| Formula | Space group | Theory | Result |
|---|---|---|---|
| BaCaAu2Bi2 | P-3m1 | hybrid DFT (HSE06) | polycrystalline shear modulus in the Voigt-Reuss-Hill approximation 24.77 GPa; Hill-averaged Young's modulus 62.61 GPa; elastic tensor component C11 112.6 GPa; elastic tensor component C12 50.04 GPa; elastic tensor component C13 18.00 GPa; elastic tensor component C33 48.91 GPa |
| Mg7S3Te4 | Imm2, #44 | MACE-MPA-0 (machine-learned potential) | polycrystalline shear modulus in the Voigt-Reuss-Hill approximation 16.34 GPa; Hill-averaged Young's modulus 43.53 GPa; Hill-averaged Poisson ratio 0.332; polycrystalline longitudinal sound velocity 4.550 km s⁻¹; S-wave velocity of the polycrystalline material 2.281 km s⁻¹; Debye characteristic temperature from elastic data 247.0 K |
| MgAg2Zn3 | P6/mmm | PET-OMAD-S (machine-learned potential) | polycrystalline shear modulus in the Voigt-Reuss-Hill approximation 37.97 GPa; Hill-averaged Young's modulus 99.15 GPa; elastic tensor component C11 131.9 GPa; elastic tensor component C12 60.55 GPa; elastic tensor component C13 51.87 GPa; elastic tensor component C33 175.8 GPa |
| CaSr3N2F2 | R-3m, #166 | hybrid DFT (HSE06) | polycrystalline shear modulus in the Voigt-Reuss-Hill approximation 40.00 GPa; Hill-averaged Young's modulus 98.89 GPa; largest normal-mode wavenumber at the simulation cell's Brillouin-zone center 485.2 cm-1; Hill-averaged Poisson ratio 0.236; polycrystalline longitudinal sound velocity 5.244 km s⁻¹; S-wave velocity of the polycrystalline material 3.083 km s⁻¹ |
| HfSc2MgO6 | R-3, #148 | MACE-MPA-0 (machine-learned potential) | polycrystalline shear modulus in the Voigt-Reuss-Hill approximation 68.28 GPa; Hill-averaged Young's modulus 170.0 GPa; elastic tensor component C11 320.7 GPa; elastic tensor component C12 106.3 GPa; elastic tensor component C13 36.64 GPa; elastic tensor component C33 128.2 GPa |
| Zn2CdSeTe2 | P3m1, #156 | Stillinger-Weber (force field) | polycrystalline shear modulus in the Voigt-Reuss-Hill approximation 23.55 GPa; Hill-averaged Young's modulus 61.88 GPa; elastic tensor component C11 83.78 GPa; elastic tensor component C12 38.97 GPa; elastic tensor component C13 38.55 GPa; elastic tensor component C33 100.4 GPa |
| TiTlLiF6 | P312, #149 | PET-OMat-S (machine-learned potential) | polycrystalline shear modulus in the Voigt-Reuss-Hill approximation 10.76 GPa; Hill-averaged Young's modulus 28.43 GPa; elastic tensor component C11 46.24 GPa; elastic tensor component C12 21.17 GPa; elastic tensor component C13 17.16 GPa; elastic tensor component C33 37.12 GPa |
| Sn4Ag2Pd | R-3m, #166 | SevenNet-0 (machine-learned potential) | polycrystalline shear modulus in the Voigt-Reuss-Hill approximation 8.85 GPa; Hill-averaged Young's modulus 25.35 GPa; elastic tensor component C11 67.49 GPa; elastic tensor component C12 57.06 GPa; elastic tensor component C13 56.73 GPa; elastic tensor component C33 79.38 GPa |
| YNiSi | P63/mmc | PET-OMat-S (machine-learned potential) | polycrystalline shear modulus in the Voigt-Reuss-Hill approximation 37.26 GPa; Hill-averaged Young's modulus 99.41 GPa; elastic tensor component C11 172.3 GPa; elastic tensor component C12 100.1 GPa; elastic tensor component C13 78.85 GPa; elastic tensor component C33 98.24 GPa |
| Pb4S2SeTe | C2/m | PET-OMat-S (machine-learned potential) | polycrystalline shear modulus in the Voigt-Reuss-Hill approximation 21.83 GPa; Hill-averaged Young's modulus 56.74 GPa; Hill-averaged Poisson ratio 0.299; polycrystalline longitudinal sound velocity 3.152 km s⁻¹; S-wave velocity of the polycrystalline material 1.687 km s⁻¹; Debye characteristic temperature from elastic data 181.1 K |
| Li2KSb | R3m, #160 | BLYP | polycrystalline shear modulus in the Voigt-Reuss-Hill approximation 9.58 GPa; Hill-averaged Young's modulus 23.90 GPa; elastic tensor component C11 47.85 GPa; elastic tensor component C12 7.24 GPa; elastic tensor component C13 0.55 GPa |
| Sr2BaO3 | Cmcm, #63 | DFT (PBEsol) | polycrystalline shear modulus in the Voigt-Reuss-Hill approximation 39.84 GPa; Hill-averaged Young's modulus 103.0 GPa; largest normal-mode wavenumber at the simulation cell's Brillouin-zone center 457.5 cm-1; formation energy referenced to the P63/mmc phases of BaO and SrO 16.11 meV per atom; Hill-averaged Poisson ratio 0.293; polycrystalline longitudinal sound velocity 4.904 km s⁻¹ |
| AlAgPdPt | P4mm, #99 | PET-OMat-S (machine-learned potential) | polycrystalline shear modulus in the Voigt-Reuss-Hill approximation 51.88 GPa; Hill-averaged Young's modulus 138.7 GPa; elastic tensor component C11 225.3 GPa; elastic tensor component C12 78.42 GPa; elastic tensor component C13 119.3 GPa; elastic tensor component C33 187.1 GPa |
| Co2Pt2NiAl | P4mm | MACE-MPA-0 (machine-learned potential) | polycrystalline shear modulus in the Voigt-Reuss-Hill approximation 86.55 GPa; Hill-averaged Young's modulus 226.1 GPa; elastic tensor component C11 332.7 GPa; elastic tensor component C12 101.8 GPa; elastic tensor component C13 166.7 GPa; elastic tensor component C33 223.3 GPa |
| Ga5IrTa3 | P-62m, #189 | PET-OMat-S (machine-learned potential) | polycrystalline shear modulus in the Voigt-Reuss-Hill approximation 33.67 GPa; Hill-averaged Young's modulus 94.22 GPa; elastic tensor component C11 184.1 GPa; elastic tensor component C12 157.4 GPa; elastic tensor component C13 120.2 GPa; elastic tensor component C33 239.4 GPa |
| VNb3C2N2 | R-3m, #166 | PET-OMat-S (machine-learned potential) | polycrystalline shear modulus in the Voigt-Reuss-Hill approximation 145.1 GPa; Hill-averaged Young's modulus 372.2 GPa; elastic tensor component C11 470.7 GPa; elastic tensor component C12 185.4 GPa; elastic tensor component C13 207.6 GPa; elastic tensor component C33 427.1 GPa |
| KNaZn2Bi2 | P4mm | PET-MAD-S 1.6 (machine-learned potential) | polycrystalline shear modulus in the Voigt-Reuss-Hill approximation 10.13 GPa; Hill-averaged Young's modulus 25.29 GPa; elastic tensor component C11 52.90 GPa; elastic tensor component C12 9.05 GPa; elastic tensor component C13 12.58 GPa; elastic tensor component C33 12.77 GPa |
| Sc3YS6 | Cm, #8 | PET-OMAD-S+D3(BJ) (machine-learned potential) | polycrystalline shear modulus in the Voigt-Reuss-Hill approximation 22.64 GPa; Hill-averaged Young's modulus 58.26 GPa; largest normal-mode wavenumber at the simulation cell's Brillouin-zone center 355.2 cm-1; formation energy referenced to the P-3m1 phases of Sc2S3 and Y2S3 14.23 meV per atom; Hill-averaged Poisson ratio 0.286 |
| SnTl2ZnP4 | I-42m, #121 | MACE-MPA-0 (machine-learned potential) | polycrystalline shear modulus in the Voigt-Reuss-Hill approximation 20.93 GPa; Hill-averaged Young's modulus 56.49 GPa; elastic tensor component C11 82.52 GPa; elastic tensor component C12 53.17 GPa; elastic tensor component C13 54.06 GPa; elastic tensor component C33 76.27 GPa |
| Ga2In5N7 | I-4m2, #119 | DFT (PBEsol) | polycrystalline shear modulus in the Voigt-Reuss-Hill approximation 62.69 GPa; Hill-averaged Young's modulus 164.7 GPa; elastic tensor component C11 251.9 GPa; elastic tensor component C12 64.32 GPa; elastic tensor component C13 124.1 GPa; elastic tensor component C33 198.2 GPa |
| α-AlF3 | R-3c | DFT (r2SCAN) | polycrystalline shear modulus in the Voigt-Reuss-Hill approximation 70.60 GPa; Hill-averaged Young's modulus 141.9 GPa; elastic tensor component C11 123.1 GPa; elastic tensor component C12 -43.37 GPa; elastic tensor component C13 36.92 GPa; elastic tensor component C33 193.6 GPa |
| TiHf2GeC4 | P3m1, #156 | PET-MAD-S 1.6 (machine-learned potential) | polycrystalline shear modulus in the Voigt-Reuss-Hill approximation 59.86 GPa; Hill-averaged Young's modulus 158.6 GPa; elastic tensor component C11 238.4 GPa; elastic tensor component C12 102.5 GPa; elastic tensor component C13 107.6 GPa; elastic tensor component C33 242.7 GPa |
| TiHf2Ba3P6 | C2/m, #12 | PET-MAD-S 1.6 (machine-learned potential) | polycrystalline shear modulus in the Voigt-Reuss-Hill approximation 50.32 GPa; Hill-averaged Young's modulus 123.3 GPa; largest normal-mode wavenumber at the simulation cell's Brillouin-zone center 334.2 cm-1; formation energy referenced to the R-3m phases of BaTiP2 and BaHfP2 3.890 meV per atom; Hill-averaged Poisson ratio 0.225; polycrystalline longitudinal sound velocity 4.951 km s⁻¹ |
| MgYCuGa | F-43m | PET-MAD-S 1.6 (machine-learned potential) | polycrystalline shear modulus in the Voigt-Reuss-Hill approximation 24.83 GPa; Hill-averaged Young's modulus 65.63 GPa; elastic tensor component C11 94.92 GPa; elastic tensor component C12 44.68 GPa; elastic tensor component C44 24.63 GPa; Hill-averaged Poisson ratio 0.322 |
| Zn3Mg2O5 | I-4m2, #119 | PET-OMat-S+D3(BJ) (machine-learned potential) | polycrystalline shear modulus in the Voigt-Reuss-Hill approximation 43.07 GPa; Hill-averaged Young's modulus 116.3 GPa; elastic tensor component C11 206.0 GPa; elastic tensor component C12 69.15 GPa; elastic tensor component C13 114.6 GPa; elastic tensor component C33 156.0 GPa |
| PdKRbCl4 | Pmmm, #47 | AM05 | polycrystalline shear modulus in the Voigt-Reuss-Hill approximation 8.03 GPa; Hill-averaged Young's modulus 20.10 GPa; largest normal-mode wavenumber at the simulation cell's Brillouin-zone center 327.0 cm-1; Hill-averaged Poisson ratio 0.251; polycrystalline longitudinal sound velocity 2.930 km s⁻¹; S-wave velocity of the polycrystalline material 1.689 km s⁻¹ |
| Mo4ZrNb | F-43m, #216 | MACE-MPA-0 (machine-learned potential) | polycrystalline shear modulus in the Voigt-Reuss-Hill approximation 69.93 GPa; Hill-averaged Young's modulus 187.2 GPa; elastic tensor component C11 260.4 GPa; elastic tensor component C12 159.7 GPa; elastic tensor component C44 87.15 GPa; Hill-averaged Poisson ratio 0.339 |
| W2Ca3O9 | R-3m, #166 | DFT (PBEsol) | polycrystalline shear modulus in the Voigt-Reuss-Hill approximation 35.11 GPa; Hill-averaged Young's modulus 96.34 GPa; elastic tensor component C11 242.2 GPa; elastic tensor component C12 81.38 GPa; elastic tensor component C13 71.70 GPa |
| Ga6HfSc | P4/mmm, #123 | PET-OMat-S (machine-learned potential) | polycrystalline shear modulus in the Voigt-Reuss-Hill approximation 34.80 GPa; Hill-averaged Young's modulus 91.65 GPa; elastic tensor component C11 133.5 GPa; elastic tensor component C12 61.23 GPa; elastic tensor component C13 57.21 GPa; elastic tensor component C33 133.1 GPa |
| TiGeO4 | Pmc21, #26 | DFT (PBEsol) | polycrystalline shear modulus in the Voigt-Reuss-Hill approximation 26.30 GPa; Hill-averaged Young's modulus 56.14 GPa; Hill-averaged Poisson ratio 0.067; polycrystalline longitudinal sound velocity 3.841 km s⁻¹; S-wave velocity of the polycrystalline material 2.616 km s⁻¹ |
| GaZnAsO | Pca21, #29 | SevenNet-l3i5 (machine-learned potential) | polycrystalline shear modulus in the Voigt-Reuss-Hill approximation 24.45 GPa; Hill-averaged Young's modulus 65.87 GPa; Hill-averaged Poisson ratio 0.347; polycrystalline longitudinal sound velocity 4.391 km s⁻¹; S-wave velocity of the polycrystalline material 2.126 km s⁻¹; Debye characteristic temperature from elastic data 274.8 K |
| Hg4SSe3 | P3m1 | DFT (PBEsol) | polycrystalline shear modulus in the Voigt-Reuss-Hill approximation 14.20 GPa; Hill-averaged Young's modulus 39.09 GPa; elastic tensor component C11 72.79 GPa; elastic tensor component C12 46.47 GPa; elastic tensor component C13 38.04 GPa; elastic tensor component C33 84.84 GPa |